First-principles data

At the r²SCAN level, the (0 0 1) facet of LaRhSn₂ (Cmcm) (9.2-Å-thick slab) shows a specific surface energy of 0.99 J m-2.